First-principles data

InGaZnO4 (amorphous, quench rate = 3 K/ps), Zn atom (neighbours O at 1.96, 2.09 and 2.18 Å; H at 1.54 Å; nearest metal Ga at 3.07 Å; 1.54 Å from the defect) at interstitial H (charge -1; as H on metal; nearest metals Zn at 1.5 Å, Ga at 2.5 Å, Ga at 2.7 Å, In at 2.9 Å and Ga at 3.0 Å) | r²SCAN ΔSCF (remark: not checked against measurements; a learned potential made the glass; usually not the lowest form at this charge; includes a lasting rearrangement of the glass; without the cell's charged background, about 0.2 eV higher per unit of positive charge) | Zn 2p core-level binding energy shift relative to the Zn average in the defect-free film 0.05 eV